Calculated properties

## ordered Cs0.2K0.8H(100) surface (C2/m), 11.7 Å film
HSE06 hybrid DFT results
electron affinity: 0.95 eV

## ordered In0.75Al0.25N (Amm2), neutral vacant indium site (site 2 of 2), 32-atom cell
DFT (PBEsol) results
net spin moment of the cell: 3 μB
largest spin moment on one atom: 0.541 μB

## CaMg2P2O8(10-11) surface (P-3), 7.7 Å film
HSE06 hybrid DFT results
ionization potential: 7.70 eV

## HfIrCoAl(110) surface (F-43m), 4.3 Å film
HSE06 hybrid DFT results
density of states within about 0.2 eV of the Fermi level: 0.318 states/eV per atom
spin polarisation near the Fermi level: -8.02 %
largest spin moment on one atom: 1.650 μB

## Ru3Pd2Ni3Ge8 (Pm), neutral interstitial ruthenium, 32-atom cell, from the pure elements
HSE06 hybrid DFT results
remark: doubtful: it includes the strain energy of another functional's geometry
formation energy: 2.50 eV

## ordered Ba0.5Sr0.5(001) surface (I4_1/amd), 9.6 Å film
r2SCAN meta-GGA results
density of states within about 0.2 eV of the Fermi level: 1.448 states/eV per atom

## ZrTe3 (P2_1/m), hafnium-on-zirconium substitution, 1 in 8
r²SCAN+D3(BJ) results
remark: doubtful
density of states within about 0.4 eV of the Fermi level: 0.272 states/eV per atom

## Cr2Rh3Pt4 (C2/m)
TM results
remark: not the ground state
density of states within about 0.2 eV of the Fermi level: 1.154 states/eV per atom
spin polarisation near the Fermi level: 26.31 %
largest spin moment on one atom: 2.503 μB